Simulation summary

an O vacancy near the interface of SiO2 on Si3N4 (interface 1, depth 5.1 Å into a-SiO2, first shell of 2 Si, Fermi energy at the a-Si3N4 VBM, molecular O2 as reference) was studied in HSE06 (remark: one site in one model; not checked against measurements), where its defect formation energy E_f for q = 0 equals 5.47 eV.

Within r²SCAN, F on O's site in amorphous In-Ga oxide (In:Ga = 2:1) (mean over sites, Fermi level at the conduction band minimum, against ½F2 and ½O2) (remark: a learned potential made the glass; not checked against measurements) is found to have an E^f (q = +1) of -1.30 eV.